| Formula | Symmetry | Case | Method | V/N [Å³/atom] |
|---|---|---|---|---|
| Hf₂WTaO₈ | Cmmm | -2% equibiaxial strain in (001) | LDA | 11.5 |